Calculated properties

| Crystal | Case | Method | Remark | Result |
|---|---|---|---|---|
| IrAl thermal ALD (Ir(acac)(CO)2 → Al(CH3)2Cl → H2) on Al/Ir-terminated IrAl(110) | doses: 10 Pa for 2 s then 100 Pa for 10 s then 100 Pa for 10 s, with 5 s purges, acac: acetylacetonate | a mean-field microkinetic model on rev-vdW-DF2 (worse than guessing on published processes) | this model missed its lab check; growth from the precursor alone may be false; the model has no sink for the precursor's carbon, so any that stays limits growth; some by-products' volatility is assumed; no growth of IrAl; that may be false, as this functional puts deposition too far uphill | net GPC (Al, 200 °C) 0.031 atoms/nm²; net GPC (Ir, 200 °C) 0.031 atoms/nm²; net GPC (Al, 300 °C) 0.14 atoms/nm²; net GPC (Ir, 300 °C) 0.089 atoms/nm² |
| thermal ALD of ZrAl3 on Al-terminated D023-ZrAl3(110) from ZrBr4, then AlH3(N(CH3)3) | doses: 10 Pa for 2 s then 100 Pa for 10 s, with 5 s purges | a mean-field microkinetic model on RPBE//rev-vdW-DF2 (worse than guessing on published processes) | this model missed its lab check; some by-products' volatility is assumed; the cycles deposit an excess of the co-reactant's metal; the co-reactant alone keeps depositing its own metal | net GPC (Al, 100 °C) 300 atoms/nm²; net GPC (Zr, 100 °C) 0.00 atoms/nm² |
| thermal ALD of CuAl on Al/Cu-terminated η2-CuAl(001) (axes b < c < a) from Cu(dmap)2, then AlI3, then H2 | doses: 10 Pa for 2 s then 100 Pa for 10 s then 100 Pa for 10 s, with 5 s purges, dmap: 1-dimethylamino-2-propoxide | a mean-field microkinetic model on r2SCAN+rVV10//rev-vdW-DF2 (worse than guessing on published processes) | this model missed its lab check; growth from the precursor alone may be false; the precursor already loosens a ligand as it lands; the model has no sink for the precursor's carbon, so any that stays limits growth; saturation is unsure, as dense layers rebuild the surface; unlimited, CVD-like growth from an endless supply of gas, off the film's composition, with solid C favoured | net GPC (Al, 200 °C) 0.00 atoms/nm²; net GPC (Cu, 200 °C) 0.48 atoms/nm²; net GPC (Al, 300 °C) 0.00 atoms/nm²; net GPC (Cu, 300 °C) 6.8 atoms/nm²; net GPC (Al, 400 °C) 0.095 atoms/nm²; net GPC (Cu, 400 °C) 280 atoms/nm² |